Crystal & Space group & Theory & Result \\
\hline
YMnF7 & P21/c & r2SCAN+U & field gradient Vzz (Y) -6.00 ×10²¹ V/m²; field gradient's asymmetry (Y) 0.31; field gradient Vzz (Mn) -0.67 ×10²¹ V/m²; field gradient's asymmetry (Mn) 0.29; quadrupole coupling size (Mn) 5.38 MHz; highest NQR line (Mn) 1.59 MHz \\
BaAuZn$_2$Ge & I4mm, tetragonal & r2SCAN meta-GGA & bulk modulus 64 GPa \\
Ti$_2$VAuC & P4/mmm, tetragonal & r2SCAN meta-GGA & interband ε2 (0.5 eV) 21; interband ε2 (0.75 eV) 27; interband ε2 (1 eV) 23; interband ε2 (1.25 eV) 24; interband ε2 (1.5 eV) 25; interband ε2 (2 eV) 23 \\
Sr$_3$Sc$_2$Si$_3$O$_{12}$ & Ia$\bar{3}$d, cubic & r2SCAN shifted to the HSE06 gap & onset of direct absorption at 10 per μm 6.96 eV; direct absorption at 589 nm 0.00 per μm; efficiency of an ideal solar cell 0.5 μm thick by direct absorption 0.0 % \\
Y$_3$Cu$_2$In & P4/mmm, tetragonal & r2SCAN meta-GGA & theoretical band gap 0.0 eV \\
CsBaAcCl6 & P-31c & r2SCAN+rVV10 & quadrupole coupling size (Cl) 3.49 MHz; highest NQR line (Cl) 1.99 MHz \\
Ba$_{10}$N$_5$ICl$_4$ & R$\bar{3}$m, rhombohedral & r2SCAN+rVV10 & electrons per atom (filled shells, Cl 3p) 5.7; band centre from the valence band top (filled shells, Cl 3p) -4.79 eV \\
Ba$_4$Si$_2$Te$_5$Se$_3$ & P1, triclinic & r2SCAN+rVV10 & elastic constant (C45) 0.0 GPa; elastic constant (C46) -0.1 GPa; elastic constant (C56) 2.2 GPa \\
SbTe$_3$ & P4/mmm, tetragonal & r2SCAN+rVV10 & interband ε2 (0.5 eV) 85; interband ε2 (0.75 eV) 59; interband ε2 (1 eV) 32; interband ε2 (1.25 eV) 17; interband ε2 (1.5 eV) 9.4; interband ε2 (2 eV) 3.9 \\
ScMnPd$_6$ & P4/mmm, tetragonal & r2SCAN meta-GGA & mean Bader charge (Sc) 1.67 e; mean Bader charge (Mn) 0.96 e; mean Bader charge (Pd) -0.44 e \\
RhCo$_2$KCl$_8$ & No. 148 & r2SCAN+U+rVV10 & energy above hull 79 meV/atom; density 3.22 g/cm³ \\
Mn$_2$RhAu$_6$ & C2/m, monoclinic & r2SCAN meta-GGA & log moment slope with log volume 0.32; hydrostatic bulk modulus 146 GPa \\
Cr(PO$_4$)F & C2/c, monoclinic & r2SCAN+U & log moment slope with log volume 0.75; hydrostatic bulk modulus 81.5 GPa \\
Sr2Ca3As4 & P21/c & r2SCAN+rVV10 & mean Bader basin volume (Sr) 20.1 Å³; mean Bader basin volume (Ca) 14.7 Å³; mean Bader basin volume (As) 38.6 Å³ \\
C$_{16}$H$_{48}$Si$_8$ & P$\bar{1}$, triclinic & r2SCAN+rVV10 & elastic constant (C11) 15.7 GPa; elastic constant (C12) 5.0 GPa; elastic constant (C13) 3.5 GPa; elastic constant (C22) 15.1 GPa; elastic constant (C23) 4.8 GPa; elastic constant (C33) 17.6 GPa \\
Ca$_2$Cu$_3$Si & P6$_3$/mmc, hexagonal & r2SCAN meta-GGA & energy of formation -0.3 eV/atom \\
Sc$_3$Ga & P6$_3$/mmc, hexagonal & r2SCAN meta-GGA & energy of formation -0.4 eV/atom \\
Ca$_6$Ni$_5$O$_{15}$ & C2, monoclinic & r2SCAN+U & electrons per atom (filled shells, Ni 3d) 8.0; band centre from the valence band top (filled shells, Ni 3d) -3.95 eV; electrons per atom (filled shells, O 2p) 5.1; band centre from the valence band top (filled shells, O 2p) -2.90 eV \\
CrMn$_2$Rh & P4/mmm, tetragonal & r2SCAN+SOC & magnetic anisotropy constant -0.77 MJ/m³; magnetic anisotropy energy -0.090 meV per magnetic atom; spin magnetisation 1.05 T \\
Na$_5$CrBr$_8$ & Cmmm, orthorhombic & r2SCAN+U+rVV10 & theoretical band gap 2.4 eV \\
Rb$_3$Pt$_2$O$_4$ & Cmcm, orthorhombic & r2SCAN meta-GGA & electrons per atom (filled shells, Rb 4p) 6.0; band centre from the valence band top (filled shells, Rb 4p) -11.10 eV; electrons per atom (filled shells, Pt 5d) 8.2; band centre from the valence band top (filled shells, Pt 5d) -2.78 eV; electrons per atom (filled shells, O 2p) 5.0; band centre from the valence band top (filled shells, O 2p) -3.67 eV \\
C$_2$H$_{20}$CdN$_6$O$_{12}$S$_2$ & P$\bar{1}$, triclinic & r2SCAN+rVV10 & energy above hull 40 meV/atom; cohesive energy 3.98 eV/atom; density 2.24 g/cm³ \\
Cs$_3$TiF$_8$ & Cmcm, orthorhombic & r2SCAN meta-GGA & effective density of valence states at 300 K 7.8e+20 per cm³; distance to the next valence band of its spin 0.04 eV; distance to the valence top of the other spin 0.27 eV \\
VMo4Cr & P4/mmm & r2SCAN meta-GGA & mean Bader charge (V) 0.70 e; mean Bader charge (Mo) -0.22 e; mean Bader charge (Cr) 0.18 e \\
Ir2B3 & P63/mmc & r2SCAN meta-GGA & nearest neighbours (B–B) 2.03 Å; nearest neighbours (Ir–B) 2.16 Å \\
LaCmZr2O7 & Imma & r2SCAN meta-GGA & energy of formation -3.7 eV/atom \\
La$_2$Rh$_4$InSb$_3$ & P$\bar{4}$m2, tetragonal & r2SCAN meta-GGA & net spin moment (with spin-orbit coupling) 0.67 μB per formula unit \\
C$_{14}$H$_{12}$ClNO$_3$S & P$\bar{1}$, triclinic & r2SCAN+rVV10 & volume 10 Å³/atom \\
AcIrZn & P63/mmc & r2SCAN meta-GGA & mean Bader charge (Ac) 1.68 e; mean Bader charge (Ir) -1.65 e; mean Bader charge (Zn) -0.04 e \\
Rb$_2$AgAlH$_6$ & I4/mmm, tetragonal & HSE06 hybrid DFT & theoretical band gap 2.1 eV \\
K$_2$ZnSn$_2$Se$_6$ & P4/ncc, tetragonal & r2SCAN+rVV10 shifted to the HSE06 gap & theoretical onset above band gap 0.21 eV; onset of direct absorption at 10 per μm 3.10 eV; direct absorption at 589 nm 0.00 per μm; efficiency of an ideal solar cell 0.5 μm thick by direct absorption 8.2 % \\
Y$_6$As$_2$Te$_3$Se & C2/m, monoclinic & r2SCAN+rVV10 & resistivity times mean free path along worst axis 39.2 ×10⁻¹⁶ Ω m² \\